| Compound | Space group | System | Method | Remark | Result |
|---|---|---|---|---|---|
| ScBAs2 | P3m1 | - | MACE-MPA-0 (machine-learned potential) | doubtful: it relaxed to a cell whose proportions differ from the given one's by over 8% | volume 18.9 Å3/atom |
| niobium monophosphide | Fm-3m | - | revPBE | doubtful | average DOS within approximately ±0.2 eV of the Fermi level 0.765 states/eV per atom; avg. Fermi velocity v_F 6.546 10⁵ m/s |
| Cs2FBr | R-3m | - | DFT-PBE | - | lowest zone-center optical phonon frequency (negative if imaginary) 40.54 cm^-1 |
| HfPtSe4 | P2/m | - | rev-vdW-DF2 | - | volume 23.7 Å3/atom |
| MnFePtPd | Pmmm | - | DFT-PBEsol | not the ground state; doubtful: it includes the strain energy of another functional's geometry | heat of formation -0.11 eV atom⁻¹ |
| Al5CoNi | R3m | - | DFT-PBEsol | - | volume 13.8 Å3/atom |
| Nb2AlKO6 | I-42m | - | DFT-PBEsol | - | average DOS within approximately ±0.2 eV of the Fermi level 0.507 states/eV per atom |
| NaBaZrBiO6 | P4/nmm | - | MACE-MPA-0 (machine-learned potential) | - | volume 15.1 Å3/atom |
| ordered Sn0.25Si0.75O2 | C2/m | (010) biaxial strain, ε = -2% | HSE06@PBE | - | calculated E_g (direct) 5.732 eV |
| HfSSe | P3m1 | +6.75% shear, axes [1-100] and [0001] | SevenNet-l3i5+D3(BJ) (machine-learned potential) | - | strain energy 5.395 meV per atom; τ 1.135 GPa |
| Zn2CdS3 | R3 | (0001) biaxial strain, ε = +2% | PET-MAD-S 1.6 (machine-learned potential) | - | strain energy 5.994 meV per atom; ⟨σ_∥⟩ (tension positive) 2.262 GPa |
| B2 GaRu | Pm-3m | - | DFT (LDA) | - | average DOS within approximately ±0.2 eV of the Fermi level 0.931 states/eV per atom; avg. Fermi velocity v_F 4.701 10⁵ m/s; ħω_p (directional average) 7.385 eV; (ρλ)_avg over directions 5.739 10⁻¹⁶ Ω m² |